Computed values

compound, space group, theory, mean distance from Y to its 10 nearest neighbours [Å]
orthorhombic YScTa2Ga4As4, #21, GGA-PBEsol, 2.899